{"compound": "CdAg2TiS4", "space_group": "I-4", "method": "r2SCAN", "static dielectric constant κ": 11}
{"compound": "Pt", "system": "biaxial ε_∥ = +1.5%, (111) plane", "method": "r2SCAN", "N(E) within ~0.2 eV of E_F [states/eV per atom]": 1.705, "average v_F [10⁵ m/s]": 4.336, "intraband plasma frequency ω_p (isotropic average) [eV]": 8.896, "intraband plasma energy for polarisation parallel to the basal plane [eV]": 8.648, "c-axis Drude plasma frequency [eV]": 9.373, "ρ × λ (directional average) [10⁻¹⁶ Ω m²]": 3.688, "experimental value": "unstrained Pt (Fm-3m): plasma energy 5.1 eV; unstrained Pt (fcc, Fm-3m): plasma energy 5.15 eV (optical)"}